DFT results

formula	space group	functional	gap slope with pressure [meV/GPa]	calculated gap slope with log volume [eV]	calculated least direct gap slope with log volume [eV]	log moment slope with log volume	hydrostatic bulk modulus [GPa]
Na4CrO4	#2	r²SCAN+U	32.7	-1.93	-1.95	0.07	59.0